Hg2PBr [R-3m] by r²SCAN -> formation energy from the elements -0.04 eV per atom